Simulation summary

Q: What does r²SCAN give for BeAl2S4 (beryllium aluminum sulfide) (space group Fd-3m)?
A: The ρ is 2.76 g/cm3, the ΔE vs. competing phases is 22 meV per atom and the atomization energy per atom is 4.48 eV atom⁻¹.

Q: What does r²SCAN give for Ti2W2C3 (titanium tungsten carbide) (space group C2/m)?
A: The ρ is 10.54 g/cm3, the atomization energy per atom is 7.46 eV atom⁻¹ and the total DOS at the Fermi energy is 0.32 per eV per atom.

Q: What does r²SCAN give for beta1-NiZn (space group P4/mmm)?
A: The ρ is 8.91 g/cm3, the ΔE vs. competing phases is -51 meV per atom, the atomization energy per atom is 3.32 eV atom⁻¹ and the total DOS at the Fermi energy is 0.27 per eV per atom.

Experimentally, TiC (Fm-3m) has a density of 4.9 g/cm³ (whisker) and a cohesive energy of 7.1 eV per atom (cubic, atomization energy from thermochemical data at 298 K).
Q: What does r²SCAN give for rock-salt TiC (space group Fm-3m)?
A: The ρ is 4.91 g/cm3, the ΔE vs. competing phases is -48 meV per atom, the atomization energy per atom is 7.13 eV atom⁻¹ and the total DOS at the Fermi energy is 0.12 per eV per atom.

Task: estimate the r2SCAN+rVV10 result for CsHf2TiTe2 (cesium hafnium titanium telluride) (space group P4/mmm).
Answer: ρ 8.39 g/cm3, atomization energy per atom 4.73 eV atom⁻¹ and total DOS at the Fermi energy 0.52 per eV per atom

Q: What does r2SCAN+rVV10 give for LiCaPO4 (space group I-4)?
A: The ρ is 3.00 g/cm3 and the atomization energy per atom is 5.61 eV atom⁻¹.

As measured, Mg2V2O7 (phase not stated) has a density of 3.1 g/cm³ (298 K).
Task: estimate the r²SCAN result for Mg2V2O7 (magnesium vanadium oxide) (space group C2/m).
Answer: ρ 3.29 g/cm3, ΔE vs. competing phases 14 meV per atom and atomization energy per atom 5.74 eV atom⁻¹

Task: estimate the r2SCAN+rVV10 result for Y2NiRhI (yttrium nickel rhodium iodide) (space group P-6m2).
Answer: ρ 6.51 g/cm3, ΔE vs. competing phases 75 meV per atom, atomization energy per atom 5.02 eV atom⁻¹ and total DOS at the Fermi energy 0.67 per eV per atom